Simulation summary

formula & symmetry & system & method & remark & average electron effective mass [m0] \\
\hline
BiSb3SeTe5 & Cm, monoclinic & nanosheet, 1 layer & rev-vdW-DF2 & - & 0.10 \\
YScIn4N6 & C2/m & - & mBJ & - & 0.18 \\
InTaOBr4 & C2, monoclinic & nanosheet, 1 layer & rVV10 & - & 0.47 \\
Ca2MoO5 & C2 & - & DFT (LDA) & doubtful & 6.86 \\